Computed values

Formula & Symmetry & Case & Theory & Calculated E_g [eV] \\
\hline
Y3IrZn2 & P4/mmm & - & PBEsol+SOC & 0.00 \\
monoclinic KAgO2 & No. 15 & - & CAM-B3LYP & 6.09 \\
tetragonal KNaTlPO4 & No. 82 & - & DSH & 6.51 \\
FeIr3 & Pm-3m & +0.75% uniaxial strain along [110] & PBEsol & 0.00 \\